CsKAuH3 (P6_3/mmc, no. 194) by HSE06 => calculated direct band gap 3.50 eV, calculated band gap with SOC 3.16 eV, calculated direct band gap with SOC 3.42 eV
Tl2Sn2Si2O7 (P-3m1, no. 164) by HSE06 => calculated direct band gap 3.70 eV, calculated band gap with SOC 2.96 eV, calculated direct band gap with SOC 3.63 eV
RbNpO2(CO3) (Pmn2_1, no. 31) by r2SCAN+U => calculated direct band gap 2.63 eV, calculated band gap with SOC 2.56 eV
RbCu2BrCl2 (P2_1/m, no. 11) by HSE06 => calculated direct band gap 3.27 eV, calculated band gap with SOC 3.24 eV
Li4FeCrO6 (P1, no. 1) by r2SCAN+U => calculated direct band gap 1.08 eV
C6H4Cl2CuN2S (P2_1/m, no. 11) by HSE06 => calculated direct band gap 2.71 eV
C11H10CuN4O5 (P-1, no. 2) by HSE06 => calculated direct band gap 3.69 eV
BaAg2F6 (C2/c) by r²SCAN => calculated direct band gap 1.35 eV
K2Bi2SnSe6 (P-31m, no. 162) by HSE06 => calculated direct band gap 1.67 eV, calculated band gap with SOC 1.23 eV, calculated direct band gap with SOC 1.59 eV
Rb3La2AcSe6 (C2/m) by r2SCAN+rVV10 => calculated direct band gap 2.82 eV, calculated band gap with SOC 2.52 eV
Y2InNpO8 (Cmmm, no. 65) by HSE06 => calculated direct band gap 2.87 eV, calculated band gap with SOC 2.49 eV, calculated direct band gap with SOC 2.51 eV
SrAg2Se2 (I4/mmm) by HSE06 => calculated direct band gap 1.46 eV, calculated band gap with SOC 1.25 eV
HfSe (I4_1md, no. 109) by HSE06 => calculated direct band gap 0.25 eV, calculated band gap with SOC 0.00 eV
Sr2AcSbO6 (P2_1/c, no. 14) by HSE06 => calculated direct band gap 5.43 eV, calculated band gap with SOC 4.90 eV, calculated direct band gap with SOC 5.43 eV
LiCaSb (Pnma, no. 62) by r²SCAN => calculated direct band gap 1.01 eV, calculated band gap with SOC 0.87 eV
Tl2NbOCl5 (I4mm, no. 107) by r2SCAN+rVV10 => calculated direct band gap 2.27 eV, calculated band gap with SOC 2.15 eV